Calculated properties

Calculations on ordered Nb0.5Ta0.5C in R-3m, #166 with r2SCAN meta-GGA yield an intrinsic resistivity at 300 K of 24 μΩ-cm.
Calculations on Zn6SeSTe4 in I222, #23 with r2SCAN+rVV10 yield a cell volume per atom of 23 Å^3/atom.
With DFT (PBEsol), we obtain for ordered Na0.5Li0.5TaS2 in P-3m1, #164 (-0.5% isotropic strain within the (0001) plane) (remark: without LO-TO splitting) a highest optical phonon frequency at Γ of 438 cm^-1.
Calculations on Y2RuP in Amm2, #38 with PET-OMAD-S (machine-learned potential) yield a cell volume per atom of 20 Å^3/atom.
With r2SCAN+SOC, we obtain for In2PdClBr3 in Amm2, #38 a computed smallest valence-to-conduction band gap at the same k-point of 0.881 eV.
With DFT-LDA, we obtain for ordered AlP0.2Sb0.8 in R3m, #160 (P = 4.5 GPa) a cell volume per atom of 25 Å^3/atom.
Calculations on LiZnNO4 in I-4, #82 with SevenNet-l3i5+D3(BJ) (machine-learned potential) yield a lowest zone-centre optic mode frequency (negative when imaginary) of 128.6 cm^-1.
With DFT (PBEsol), we obtain for TiMoGe in Pmmn a cell volume per atom of 16 Å^3/atom.